First-principles data

Crystal; System; Functional; Remark; Fermi contact term for ⁶⁹Ga [MHz]; Ga-69 dipolar hyperfine constant A_dip (A∥ = A_iso + 2A_dip) [MHz]
gallium nitride GaN; substitutional Nb on the Ga site, charge +1, spin 1/2, about C1 symmetry, nucleus: Ga with 4 N at 1.93 to 1.98 Å, 3.16 Å from the atom with the most spin; DD-PBE0 on HSE06 geometries; the isotropic part lacks core polarization; 83.0; 2.80